First-principles data

When AlO$_6$ScY$_2$ (R$\bar{3}$) (+1.6% uniaxial strain along [0001]) is calculated with GGA-PBEsol, the static ε$_r$ is 24.0.
When Ni$_3$Ti$_2$ (Cmcm) is calculated with BEEF-vdW, the calculated energy band gap is 0.00 eV.